First-principles data

Ti2ZrCl6 (space group No. 12) / r2SCAN linear response / magnon bandwidth by linear response: 227 meV
VMgICl3 (space group No. 12) / r2SCAN linear response / magnon bandwidth by linear response: 18 meV / Curie-Weiss temperature by linear response: -112 K / magnon speed by linear response: 10.0 km/s
CoCaN (space group No. 131) / r2SCAN linear response / magnon bandwidth by linear response: 523 meV / Curie-Weiss temperature by linear response: -733 K / magnon speed by linear response: 183.7 km/s
KNiCoF6 (space group P2/m) / r2SCAN linear response / magnon bandwidth by linear response: 128 meV / Curie-Weiss temperature by linear response: -384 K / magnon speed by linear response: 30.0 km/s